trigonal As₂Se₅Sn₂ [P-3m1], P-3m1 configuration, 0% heteroatomic pairs
functional: rev-vdW-DF2
mean density of states in a window of roughly ±0.4 eV centred on EF: 0.411 states/eV per atom
energy relative to the P-3m1 ordering with 29% unlike pairs: 36.88 meV/atom

rhombohedral Ag₄Se₈Sn₃ [R-3m], (11-20) biaxial strain, ε = -1.6%
functional: r2SCAN
mean density of states in a window of roughly ±0.4 eV centred on EF: 0.255 states/eV per atom
strain energy: 3.718 meV/atom
mean biaxial stress (tension positive): -1.479 GPa